Simulation summary

| Crystal | Symmetry | System | Method | Remark | Result |
|---|---|---|---|---|---|
| IrCrTe | Cmcm | at 4 GPa | vdW-DF3-opt1 | - | density of states within about 0.2 eV of the Fermi level 0.418 states/eV per atom |
| ZnCu2Sc | Fm-3m | - | PET-MAD-S 1.6 (machine-learned potential) | - | volume 14.3 Å³ per atom |
| Cu4MnS5 | I-4 | - | LDA | - | magnetic moment 0.21 μB per atom |
| ordered TiCl1.5Br1.5 | Amm2 | +3% equibiaxial strain in (010) | PBEsol+DMFT | - | largest lasting moment of a d shell in the paramagnet 0.626 μB; largest instantaneous moment of a d shell 1.447 μB; mass enhancement of the quasiparticles 1.779 |
| InAlPSb | P21/m | -2% biaxial strain in the (001) plane | HSE06 | - | volume 22.1 Å³ per atom |
| RhNaRbF6 | P312 | - | vdW-DF2 | - | formation energy -2.43 eV per atom |
| Ga3Pd4La2Si | P-4m2 | - | r2SCAN | - | calculated band gap 0.00 eV |
| InCu3O6 | Cmmm | - | PBEsol | - | magnetic moment 0.08 μB per atom |
| GdCo2Ge2 | I4/mmm | - | PET-OMat-S (machine-learned potential) | not the ground state | volume 16.2 Å³ per atom |
| Sr3BaO3 | Imm2 | +0.5% equibiaxial strain in (001) | BEEF-vdW | - | electron effective mass 0.31 electron masses |
| FeAcO6Br | P312 | - | r2SCAN | - | density 6.190 g/cm³; mean distance to the nearest neighbour 1.983 Å; lattice constant a 5.162 Å; lattice constant c 5.334 Å; mean distance from the Br site to its 6 nearest neighbours 1.983 Å |
| Pb4MgS5 | R-3m | -1% axial strain in the [11-20] direction | PBEsol | - | volume 24.0 Å³ per atom |
| HfSeH2 | R3m | - | MACE-MPA-0 (machine-learned potential) | - | lowest optical phonon at the zone centre (negative if imaginary) 147.3 cm⁻¹ |
| GaLu4Mg3 | P4/mmm | - | WC | - | density of states within about 0.2 eV of the Fermi level 0.842 states/eV per atom |
| MgErNi4 | F-43m | - | PBEsol | - | volume 13.6 Å³ per atom |
| NbCaSr2O6 | C2/m | - | r2SCAN | - | lattice constant a 10.12 Å; lattice constant b 5.868 Å; lattice constant c 5.918 Å; density 4.645 g/cm³; mean distance to the nearest neighbour 2.117 Å; β of the conventional cell 124.7 ° |
| C8H9ClN2O3 | P-1 | - | r2SCAN+D4 | doubtful | hole mass (harmonic mean over directions) 4.132 m_e |
| Ga2CuPdCa | I-4m2 | at 2.5 GPa | PBEsol | doubtful: it relaxed to a cell whose proportions differ from the given one's by over 8% | volume 17.4 Å³ per atom |
| Ni2Sc | Fd-3m | +2% axial strain in the [001] direction | LDA | - | density of states within about 0.2 eV of the Fermi level 0.725 states/eV per atom |
| Pb3CoMn2 | Cmmm | - | PET-OMat-S (machine-learned potential) | without LO-TO splitting | highest zone-center phonon 214 cm⁻¹ |
| Ni2PdCuMn2 | P4/mmm | at 4 GPa | r2SCAN | - | magnetic moment 1.58 μB per atom |
| Al6AgCu2Co6 | Fmmm | - | PBEsol+DMFT | - | largest lasting moment of a d shell in the paramagnet 0.554 μB; largest instantaneous moment of a d shell 1.463 μB; mass enhancement of the quasiparticles 2.063 |
| Ge3Cl4Br2 | P-3m1 | lattice fixed to that of Sn3Cl4Br2 | HSE06 | - | calculated band gap 2.91 eV |
| ordered CoNiGe0.5Si0.5 | P4mm | - | PBEsol | - | density of states within about 0.2 eV of the Fermi level 1.177 states/eV per atom; spin polarisation near the Fermi level -41.62 %; shear modulus (Hill average) 49.77 GPa; Young's modulus (Hill average) 138.1 GPa; elastic constant C11 230.9 GPa; elastic constant C12 199.9 GPa |
| C4Cl4S3 | P-1 | at 3 GPa | GW (G₀W₀@PBE) | - | calculated smallest direct gap 3.895 eV |
| Ag3Au2Ni4 | C2/m | - | PBEsol | without LO-TO splitting | highest zone-center phonon 228 cm⁻¹ |
| Sn2AlCo2 | P-3m1 | - | r2SCAN | - | bulk modulus 140 GPa |
| HT-PtTiGe | - | shear strain of +4.5% between the [001] and [100] directions | r2SCAN | - | mean distance to the nearest neighbour 2.511 Å; shortest distance from Ge to its first shell of neighbours 2.431 Å; longest distance from Ge to its first shell of neighbours 2.861 Å |
| FeCo2Ir2ZnGa2 | P4mm | - | r2SCAN+SOC | - | density of states within about 0.2 eV of the Fermi level 0.364 states/eV per atom; largest spin moment on one atom 3.074 μB; largest orbital moment on one atom, in size 0.052 μB |
| SnHgCu2SSe3 | Amm2 | - | r2SCAN | - | reflectance at 589 nm 27.94 %; refractive index at 589 nm 2.903; extinction coefficient at 589 nm 0.938; refractive index at 193 nm 2.126; extinction coefficient at 193 nm 1.816 |
| ordered In0.125Ga0.875Te0.375Se0.625 | P3m1 | +3% equibiaxial strain in (0001) | HSE06+D3 | - | lattice constant a 4.025 Å; lattice constant c 32.97 Å; density 4.957 g/cm³; mean distance to the nearest neighbour 2.543 Å; shortest distance from Se to its first shell of neighbours 2.540 Å; longest distance from Se to its first shell of neighbours 2.547 Å |
| SnZn6 | R-3m | lattice fixed to that of Ag6Sn | r2SCAN | - | mean distance to the nearest neighbour 2.653 Å; mean distance from the Zn site to its 14 nearest neighbours 3.062 Å |